Calculated properties

[r2SCAN+rVV10] HCl-treated amorphous HfO2 with 1.7 HCl/nm² adsorbed on a surface that started with 6.7 OH/nm², A = 1.20 nm² per surface cell (remark: one patch of a glass that a learned potential made): Q_Bader (mean) of added Cl bound to 1 Hf = -0.74 e, average Cl–Hf bond length of added Cl bonded to 1 Hf = 2.544 Å